Simulation summary

| Crystal | Symmetry | System | Method | Result | measured |
|---|---|---|---|---|---|
| antimony selenide | Pnma | sheet, N = 2 layers | r²SCAN+D3(BJ) | computed smallest direct gap 1.100 eV | bulk Sb2Se3 (orthorhombic, Pnma): smallest direct gap 1.17 eV (298 K) |
| RbYF4 | R-3m | Lu substituting for Y, 1 in 4 | PBE0@PBE | computed widest gap near the Fermi level 10.04 eV; computed gap between filled and empty levels 10.04 eV | - |
| SrSnP | P4/nmm | (100) surface, film thickness 4.3 Å | DFT (PBEsol) | work function 3.44 eV | - |
| palladium | - | (001) surface, film thickness 9.8 Å | EAM (force field) | surface energy 1.36 J/m2 | Pd (fcc, Fm-3m): mean surface energy 2.1 J/m² |